{"formula": "PH3 adsorbed on W(110), with half a layer of O in threefold hollows (2×1)", "case": "coverage 0.88 per nm², intact", "xc": "rev-vdW-DF2", "remark": "at best metastable, as a reacted form is lower in r2SCAN+rVV10", "shortest bond from adsorbate P to surface W [Å]": 2.50}